Computed values

* low-density a-InGaZnO₄ model with ρ = 5.24 g·cm⁻³, O atom (bonded to 2 Ga and 1 Zn; 2.99 Å from the defect) at an O vacancy holding two H (charge +2; as one H on metal and a hydroxyl; the missing O was bonded to 2 In and 2 Zn; nearest metals In at 2.0 Å, In at 2.2 Å, Zn at 2.2 Å, Zn at 2.3 Å and Ga at 3.4 Å): r2SCAN meta-GGA (remark: such values missed their lab check; a learned potential made the glass) ¹⁷O quadrupole coupling constant (C_Q) 4.05 MHz, electric-field-gradient (EFG) asymmetry η 0.78
* amorphous oxide with a metal composition of In:Ga:Zn = 10:1:1, O atom (of a hydroxyl; neighbours In at 2.24 Å (which has 5 O), In at 2.29 Å (6 O), In at 2.34 Å (6 O); H at 0.974 Å; 0.97 Å from the defect) at interstitial H (charge +1; as a hydroxyl; nearest metals In at 2.6 Å, In at 2.7 Å, In at 2.8 Å, Ga at 3.0 Å and In at 3.2 Å): r2SCAN meta-GGA (remark: such values missed their lab check; a learned potential made the glass) ¹⁷O quadrupole coupling constant (C_Q) -5.97 MHz, electric-field-gradient (EFG) asymmetry η 0.47
* In-Zn-O in the amorphous phase (In:Zn at. ratio 1:1), O atom (bonded to 3 In and 1 Zn; 2.70 Å from the defect) at interstitial H (charge +1; as a hydroxyl; nearest metals Zn at 2.4 Å, In at 2.5 Å, Zn at 2.6 Å, In at 2.6 Å and In at 2.7 Å): HSE06 on r²SCAN geometries (remark: such values missed their lab check; a learned potential made the glass) ¹⁷O quadrupole coupling constant (C_Q) -2.29 MHz
* amorphous oxide with a metal composition of In:Ga:Zn = 2:3:1, O atom (bonded to 2 Ga and 1 Zn; 3.97 Å from the defect) at interstitial H (charge +1; as a hydroxyl; nearest metals Ga at 2.4 Å, Ga at 2.5 Å, Ga at 2.8 Å, Ga at 2.8 Å and In at 3.2 Å): LAK on r²SCAN geometries (remark: such values missed their lab check; a learned potential made the glass) ¹⁷O quadrupole coupling constant (C_Q) 3.51 MHz
* In₂O₃ in the amorphous phase, O atom (bonded to 3 In at 2.06 to 2.18 Å), melt-quench model no. 3, without defects: r²SCAN with semicore states (remark: such values missed their lab check; a learned potential made the glass) ¹⁷O quadrupole coupling constant (C_Q) 2.89 MHz
* amorphous oxide with a metal composition of In:Ga:Zn = 2:2:1, O atom (bonded to 2 Ga and 1 Zn at 1.85 to 2.02 Å), melt-quench model no. 4, without defects: LAK on r²SCAN geometries (remark: such values missed their lab check; a learned potential made the glass) ¹⁷O quadrupole coupling constant (C_Q) 3.88 MHz
* amorphous oxide with a metal composition of In:Ga:Zn = 2:1:2, O atom (bonded to 2 In and 1 Zn at 1.89 to 2.12 Å), melt-quench model no. 1, without defects: r²SCAN with semicore states (remark: such values missed their lab check; a learned potential made the glass) ¹⁷O quadrupole coupling constant (C_Q) 5.67 MHz
* amorphous oxide with a metal composition of In:Ga:Zn = 1:1:4, O atom (bonded to 2 Ga and 1 Zn at 1.86 to 2.06 Å), melt-quench model no. 1, without defects: HSE06 on r²SCAN geometries (remark: such values missed their lab check; a learned potential made the glass) ¹⁷O quadrupole coupling constant (C_Q) 4.50 MHz
* amorphous oxide with a metal composition of In:Ga:Zn = 3:1:1, O atom (bonded to 3 In and 1 Zn at 2.09 to 2.23 Å), melt-quench model no. 4, without defects: r2SCAN meta-GGA (remark: such values missed their lab check; a learned potential made the glass) ¹⁷O quadrupole coupling constant (C_Q) 3.82 MHz, electric-field-gradient (EFG) asymmetry η 0.21
* amorphous In-Ga-Zn oxide (In:Ga:Zn = 2:1:1), O atom (neighbours Zn at 1.91 Å (which has 4 O), In at 2.09 Å (5 O), In at 2.16 Å (6 O), Ga at 2.31 Å (4 O); 2.34 Å from the defect) at an O vacancy (charge 0; the missing O was bonded to 1 In, 1 Ga and 2 Zn; nearest metals In at 1.5 Å, Ga at 1.8 Å, Zn at 1.8 Å, Zn at 2.8 Å and Ga at 3.7 Å): LAK on r²SCAN geometries (remark: such values missed their lab check; a learned potential made the glass) ¹⁷O quadrupole coupling constant (C_Q) 2.00 MHz, electric-field-gradient (EFG) asymmetry η 0.85
* amorphous In-Ga-Zn oxide (In:Ga:Zn = 4:2:3), O atom (bonded to 2 In and 2 Zn; 3.20 Å from the defect) at interstitial H (charge +1; as a hydroxyl; nearest metals Ga at 2.4 Å, Zn at 2.5 Å, In at 2.5 Å, Zn at 2.7 Å and In at 2.7 Å): r2SCAN meta-GGA (remark: such values missed their lab check; a learned potential made the glass) ¹⁷O quadrupole coupling constant (C_Q) 2.22 MHz, electric-field-gradient (EFG) asymmetry η 0.33
* amorphous oxide with a metal composition of In:Ga:Zn = 4:1:1, O atom (bonded to 2 In and 2 Ga; 3.11 Å from the defect) at an O vacancy (charge 0; the missing O was bonded to 2 In and 2 Ga; nearest metals Ga at 1.5 Å, Ga at 1.7 Å, In at 2.3 Å, In at 2.4 Å and Ga at 3.4 Å): LAK on r²SCAN geometries (remark: such values missed their lab check; a learned potential made the glass; the structure isn't a minimum in HSE06) ¹⁷O quadrupole coupling constant (C_Q) 1.61 MHz
* amorphous In-Ga-Zn oxide (In:Ga:Zn = 1:3:6), O atom (bonded to 1 Ga and 2 Zn; to 2 Ga and 2 Zn without the defect; 3.97 Å from the defect) at an O vacancy (charge +2; the missing O was bonded to 1 Ga and 3 Zn; nearest metals Zn at 2.1 Å, Zn at 2.4 Å, Ga at 2.5 Å, Ga at 2.9 Å and Zn at 3.2 Å): HSE06 on r²SCAN geometries (remark: such values missed their lab check; a learned potential made the glass; the structure isn't a minimum in HSE06; includes a lasting rearrangement of the glass) ¹⁷O quadrupole coupling constant (C_Q) 4.22 MHz
* amorphous oxide with a metal composition of In:Ga:Zn = 3:1:2, O atom (bonded to 2 In, 1 Ga and 1 Zn; to 1 In, 1 Ga and 1 Zn without the defect; 2.99 Å from the defect) at interstitial H (charge +1; as a hydroxyl; nearest metals In at 2.6 Å, In at 2.7 Å, In at 2.8 Å, Ga at 2.8 Å and In at 2.9 Å): HSE06 on r²SCAN geometries (remark: such values missed their lab check; a learned potential made the glass) ¹⁷O quadrupole coupling constant (C_Q) -3.55 MHz
* amorphous oxide with a metal composition of In:Ga:Zn = 5:1:6, O atom (bonded to 2 In, 1 Ga and 1 Zn; 2.96 Å from the defect) at interstitial H (charge +1; as a hydroxyl; nearest metals Zn at 2.6 Å, Ga at 2.7 Å, Zn at 2.8 Å, Zn at 2.8 Å and In at 2.9 Å): LAK on r²SCAN geometries (remark: such values missed their lab check; a learned potential made the glass) ¹⁷O quadrupole coupling constant (C_Q) -0.95 MHz
* In-Zn-O in the amorphous phase (In:Zn at. ratio 1:3), O atom (bonded to 2 In and 2 Zn; 3.89 Å from the defect) at interstitial H (charge +1; as a hydroxyl; nearest metals Zn at 2.3 Å, Zn at 2.4 Å, Zn at 2.5 Å, Zn at 2.6 Å and Zn at 2.7 Å): LAK on r²SCAN geometries (remark: such values missed their lab check; a learned potential made the glass) ¹⁷O quadrupole coupling constant (C_Q) 2.39 MHz